Simulation summary

nonstoichiometric perovskite SrTiO3 missing 1 Sr and 1 O per 4-formula-unit supercell, most stable arrangement identified, cell fully relaxed at 0 GPa by HSE06 on r²SCAN+rVV10 geometries (remark: not checked against measurements) => energy relative to 0.75 perovskite SrTiO3 + 0.25 rutile TiO2 454.5 meV per formula unit